DFT results

decomposition of adsorbed SiBrCl<sub>2</sub> to adsorbed SiCl<sub>2</sub> and adsorbed Br on silicon-terminated TiSi(210) (indexed with b < c < a) by RPBE//rev-vdW-DF2 => barrier height from the adsorbed reactant to the transition state 0.07 eV
O<sub>2</sub> interstitial in amorphous Ga-Zn oxide with a cation ratio of Ga:Zn = 1:1, void-edge site that at charge 0 holds triplet O<sub>2</sub> bound end-on to Zn, O–Zn = 2.46 Å, distal O not bonded to a metal by HSE06 (relaxed in HSE06) (remark: a learned potential made the glass; not checked against measurements, and a related check on crystals missed; one site in one model) => effective correlation energy U -0.30 eV
beta-Ga2O3 [C2/m], interstitial H, charge +1, atom: Ga with 4 O at 1.80 to 1.94 Å, 2.4 Å from the defect by HSE06 ΔSCF on r2SCAN geometries (remark: such values missed their lab check, which had only other elements) => Ga 2p XPS chemical shift vs. the equivalent site in the defect-free crystal 0.74 eV, Ga 2p BE shift referenced to the mean over Ga sites in the pristine host 0.78 eV
gaseous ZrHF2, name: difluorohydridozirconium by ωB97M-V//ωB97X-D3(BJ) => Zr 4d character of the orbital vacated on vertical ionization 64 %, Zr 5s character of the orbital vacated on vertical ionization 30 %, vacated-MO fraction outside the free atoms' occupied AO shells (vertical ionization) 4 %, rms radius of the hole orbital for vertical ionization 1.6 angstrom
an adlayer of EtCp on Ru(0001), 1.02 nm² cell by rev-vdW-DF2 => work function at a coverage of 1.0 per nm² 4.12 eV, mean Bader partial charge summed over each adsorbate, at 1.0 adsorbates per square nanometer -0.31 e, work function at a coverage of 2.0 per nm² 3.84 eV, mean Bader partial charge summed over each adsorbate, at 2.0 adsorbates per square nanometer -0.46 e, work function at a coverage of 2.9 per nm² 3.42 eV, mean Bader partial charge summed over each adsorbate, at 2.9 adsorbates per square nanometer -0.51 e
formation of Si(CH<sub>3</sub>)(OC(CH<sub>3</sub>)(CHC(CH<sub>3</sub>)(O)))* and CH<sub>3</sub>* from Si(CH<sub>3</sub>)<sub>2</sub>(OC(CH<sub>3</sub>)(CHC(CH<sub>3</sub>)(O)))* on the Mo(110) slab by r2SCAN+rVV10//rev-vdW-DF2 (remark: the same calculation in rev-vdW-DF2 missed its lab check) => barrier height from the adsorbed reactant to the transition state 0.46 eV
the gas-phase dissociative electron attachment e⁻ + As(OMe) → As⁻ + OCH3 by CCSD(T)//ωB97X-D3(BJ) (remark: not checked against measurements) => thermochemical threshold E<sub>th</sub>(0 K) 1.93 eV
CH<sub>2</sub>OH* → CH<sub>2</sub>* + OH* on Si-terminated Mo<sub>5</sub>Si<sub>3</sub>(110) by harmonic transition-state theory on RPBE//rev-vdW-DF2 => decadic logarithm of the forward rate coefficient in s⁻¹ at 200 °C 8.1, decadic logarithm of the forward rate coefficient in s⁻¹ at 300 °C 8.9, decadic logarithm of the forward rate coefficient in s⁻¹ at 400 °C 9.5, log10(k<sub>rev</sub>/s⁻¹) at 300 °C, per site at unit coverages -3.5
organosilicate glass (SiCOH) with CH3/Si = 1/3 (Si<sub>30</sub>C<sub>10</sub>O<sub>55</sub>H<sub>30</sub> model), one CH4 molecule, at rest in the deepest energy well of a single cell, centered 2.38 Å from the closest atom of the undisturbed matrix, with a closest H–H contact of 2.27 Å by r2SCAN+rVV10 (remark: the glass is a bond-switching model) => harmonic vibrational frequency of the guest's 7th highest mode with the glass atoms frozen 1320 cm-1, harmonic vibrational frequency of the guest's 8th highest mode with the glass atoms frozen 1310 cm-1, harmonic vibrational frequency of the guest's 9th highest mode with the glass atoms frozen 1300 cm-1, harmonic vibrational frequency of the guest's 10th highest mode with the glass atoms frozen 220 cm-1, harmonic vibrational frequency of the guest's 11th highest mode with the glass atoms frozen 150 cm-1, harmonic vibrational frequency of the guest's 12th highest mode with the glass atoms frozen 130 cm-1
LuAl [Pbcm, #57], r²SCAN geometry, c < a < b setting by r2SCAN + Boltzmann transport with a constant mean free path (remark: not checked against measurements) => transverse orbital magnetoresistance ratio averaged over three axes for field times mean free path of 100 T nm 4.5 %, transverse orbital magnetoresistance ratio averaged over three axes for field times mean free path of 1000 T nm 97 %, three-axis-averaged longitudinal orbital magnetoresistance at Bλ = 100 T·nm 1.8 %, three-axis-averaged longitudinal orbital magnetoresistance at Bλ = 1000 T·nm 20 %
CaPdSn<sub>2</sub> [Cmcm, #63], relaxed using the r2SCAN functional, a the shortest axis and b the longest by r2SCAN + spin-orbit coupling => Sharvin conductance per unit area through the (111) plane 0.408 ×10¹⁵ S/m²
gas-phase ion-pair formation e⁻ + W(SiMe3)F5 → WF5⁻ + SiMe3⁺ + e⁻ by B2GP-PLYP-D3(BJ)//ωB97X-D3(BJ) (remark: not checked against measurements) => thermochemical threshold E<sub>th</sub>(0 K) 5.95 eV
dissociative (e,2e) ionization of gas-phase Fe(OH) to OH⁺ and neutral Fe by r2SCAN-D4//ωB97X-D3(BJ) (remark: not checked against measurements; a ground state's spin is unsure) => thermochemical threshold E<sub>th</sub>(0 K) 16.74 eV
amorphous SiO<sub>2</sub> surface with an OH density of 4.1 nm⁻², reaction O-H* + Ru(EtCp)2 → O-Ru(EtCp)* + EtCpH (Ru(EtCp)2 = bis(ethylcyclopentadienyl)ruthenium) at a full inhibitor layer of butyl(dimethylamino)dimethylsilane (bound by SiMe2(nBu)(NMe2) + H* → SiC6H15* + C2H7N; 2.1 per nm²), surface cell area 1.45 nm² by ωB97M-V//r2SCAN+rVV10 (remark: not checked against measurements; one patch of a glass that a learned potential made; the separated products may be too high; the slab has a lower form) => E(separated products) − E(separated reactants) 2.33 eV
amorphous InGaZnO<sub>4</sub> generated with a cooling rate of 270 K/ps, O atom (bonded to 1 In and 2 Ga; 2.74 Å from the defect) at interstitial H (charge -1; as H on metal; nearest metals Ga at 1.6 Å, Ga at 2.3 Å, In at 2.5 Å, Ga at 3.0 Å and Ga at 3.2 Å) by DFT (r2SCAN) (remark: not checked against measurements; a learned potential made the glass; usually not the lowest form at this charge; without the cell's charged background, about 0.2 eV higher per unit of positive charge; with the core hole its sign may differ) => initial-state O 1s core-level shift (CLS) from the mean O binding energy in the defect-free film 0.41 eV, initial-state O 1s core-level binding energy shift relative to the same atom in the defect-free structure -0.51 eV
an O vacancy near the interface of amorphous HfO2 on amorphous InGaZnO4, 6.3 Å into the amorphous InGaZnO4 from interface 1, total charge +1, reaction: H in the O vacancy → the vacancy + H on a nearby anion by HISS + transition-state theory with a kT/h prefactor (remark: one path at one site in one model; not checked against measurements) => log10 of the ZPE-corrected forward rate constant in s⁻¹ at 125 °C -5.8, log10 of the ZPE-corrected forward rate constant in s⁻¹ at 400 °C 2.1, log10 of the reverse-reaction rate per second with zero-point vibrational energy correction, 125 °C -13.0, log10 of the reverse-reaction rate per second with zero-point vibrational energy correction, 400 °C -2.2